1. Pd2Pt13 (P-1): EAM (force field) (remark: without LO-TO splitting) highest phonon wavenumber at q = 0 (without LO–TO splitting) 186 cm-1
2. CS14 (R-3m), (0001) plane strained biaxially by +3%, remaining dimensions unchanged: HSE06+D3 theoretical VBM–CBM gap 3.66 eV